Calculated properties

hexagonal GaNi2La2As [P-6m2]; SevenNet-l3i5 (machine-learned potential) (remark: without LO-TO splitting); top zone-centre optical mode: 200 cm⁻¹
orthorhombic ZnHg3SeTe3 [Pmm2], +2.4% (001) biaxial strain; PET-OMAD-S (machine-learned potential); atomic volume: 32 Å³/atom
orthorhombic GaAl3Zn4Ca2 [C222]; r2SCAN meta-GGA; K0: 68 GPa
tetragonal RuRh5 [P4/mmm]; DFT (PBEsol); ρ(300 K): 7 μΩ cm
orthorhombic NaSe3 [Imm2]; HSE06 hybrid DFT (remark: without LO-TO splitting); top zone-centre optical mode: 311 cm⁻¹
La2Co2RhNi [C2/m]; DFT (PBEsol); average bond length from Rh to its 12 closest atoms: 2.803 angstrom; average bond length from Co to its 12 closest atoms: 2.800 angstrom
Cu2CdSiSSe3 [Cm]; HSE06 hybrid DFT; lowest zone-center optical phonon frequency (negative if imaginary): 52.29 cm⁻¹
trigonal ScK2CsP2O8 [P-3m1]; DFT (PBEsol); lowest zone-center optical phonon frequency (negative if imaginary): 53.41 cm⁻¹